DFT results

Within ωB97M-V/SMD//B3LYP-D4 with no outer waters, the uncharged aqueous species [ZnBr2(H2O)2] (tetrahedral configuration, multiplicity 1) is found to have an IAO net charge q(Zn) of 1.43 e, an average intrinsic atomic orbital (IAO) charge per Br ligand of -0.78 e, a ⟨q_IAO⟩ of the H₂O ligands of 0.07 e and a q_IAO(most positive H) of 0.442 e.
Within r2SCAN meta-GGA, La migration by the vacancy mechanism in TiN in Fm-3m (on Ti's site, paired with a vacancy of Ti) (remark: this method missed its lab check) is found to have an activation energy of diffusion at a fixed vacancy concentration of 3.22 eV.
Within RPBE on rescaled rev-vdW-DF2 geometries, Al(111) with one Al atom 4.7 Å below the surface replaced by H (H displaced to one side of the vacant site, energy includes forming the vacancy) (remark: the same calculation in rev-vdW-DF2 missed its lab check on pure metals) is found to have an E_f(H_Al) with μ_H = ½ E(H2, g) and μ_Al from bulk Al of 1.09 eV.
Within r2SCAN on r2SCAN+rVV10 geometries, a C atom (bonded to 3 H and Al; one of 2 alike) of intact adsorbed AlMe2Cl on hydroxylated anatase TiO2(001), with 4.7 terminal OH per nm² (coverage 0.78 per nm²) (remark: the real surface's full reconstruction is left out; at best metastable, as a reacted form is lower) is found to have an atoms-in-molecules (AIM) charge on C in the ground state of -0.67 e, a Q_Bader of C (final state, incl. core-hole charge) of -1.38 e, a core-hole-induced increase in the adsorbate's Bader electron count (overestimates CT) of 0.08 and a peak-to-peak variation of the initial-state carbon 1s shift among like atoms of 0.11 eV.
Within r2SCAN+rVV10, a Cl atom (bonded to Si, and to Hf of the surface) of intact adsorbed SiMe3Cl on F-terminated monoclinic HfO2(001) (7.6 bridging F/nm²) (at a coverage of 0.95/nm²) (remark: one of several forms of this termination; the surface is metastable, as it has a lower form; at best metastable, as a reacted form is lower) is found to have a length of the Cl–Si bond of 2.14 Å, a Cl(adsorbate)-Hf(surface) bond distance of 2.81 Å and a z − z(top heavy atom of the adsorbate-free surface) of 1.5 Å.
the reaction Ru(EtCp)(dmpd)* + O* → Ru(EtCp)* + CH3C(CH2)CHC(CH3)CH2O* on Ru(10-11) (dmpd: 2,4-dimethylpentadienyl) was studied in optB88-vdW//rev-vdW-DF2 (remark: this method puts whole depositions too far uphill), where its energy change of the surface reaction, each species adsorbed on its own equals -2.20 eV.
The recoil ejection of SiH3 from the surface of H-terminated Si(111) (one H per surface Si) after addition of 3.5 HCl per nm² (whole SiH3 group kicked along the outward surface normal, 1 Si–Si bond to the surface, group's Si atom 0.89 Å below the topmost atom, 1.15 nm² cell, 0 K) was studied in r2SCAN meta-GGA (remark: this method missed its lab check on differences between elements' cohesive energies), where its frozen-fragment dissociation energy for loss of neutral SiH3 equals 3.02 eV.
Within RPBE on r2SCAN geometries, Ta on Hf's site in amorphous Hf41Si11N48 (mean over sites) (remark: not checked against measurements; a learned potential made the glass; sites were chosen for an easy hop of the host's atom) is found to have a binding energy of the solute–V_Hf pair at neighbouring sites (positive = bound) of -0.13 eV.
An added N atom (bonded to 1 O at 1.47 Å and 3 In at 2.17 to 2.19 Å; 7.0 Å into the amorphous In3GaZn2O8 from the interface) at an O vacancy with added N (charge +1; 7.0 Å into the amorphous In3GaZn2O8 from the interface) in a stack of a-Al2O3 on a-In3GaZn2O8 was studied in r2SCAN ΔSCF on HSE06 geometries (remark: atoms' shifts narrowly missed their lab check; one small model of the interface; includes a wider rearrangement of the stack), where its N 1s BE vs. amorphous In3GaZn2O8 VBM (calibrated to one measured line) equals 396.45 eV.
Within HSE06 ΔSCF on r2SCAN+rVV10 geometries, a surface N atom (bonded to 3 Al, and to Hf of the adsorbate; 0.2 Å above the adsorbate-free surface's top heavy atom) beside adsorbed HfCp(NMe2)3 (with a ligand detached from its metal) on bare AlN(10-10) surface (at a coverage of 0.59/nm²) (remark: its lab check passed, but had no case like this; partly dissociated, with a bond stretched by over 18%; at best metastable, as a reacted form is lower) is found to have a N 1s core-level shift with respect to the substrate line of 0.15 eV.
Within r2SCAN + defect scattering theory, the vacancy–oxygen complex (V_{Al}–O_{i}) in MoAl5 in R-3c (vacancy on the 12c Al site, in a hole beside the vacant site) (remark: not checked against measurements) is found to have an orientationally averaged specific residual resistivity (dilute limit) of 27.5 μΩ cm per at.%, a Δρ_0,a/c in the dilute limit of 30.7 μΩ cm per at.% and a dilute-limit defect resistivity per at.% for current along c of 21.3 μΩ cm per at.%.
A C atom (bonded to 2 H, N and C, and to W of the surface) of intact adsorbed Hf(NEtMe)4 on clean W(110) surface (at a coverage of 0.67/nm²) was studied in r2SCAN ΔSCF on r2SCAN+rVV10 geometries (remark: its lab check passed, but had no case like this), where its binding energy of the C 1s photoemission line (zero at the Fermi level, calibrated using one measured line) equals 285.59 eV.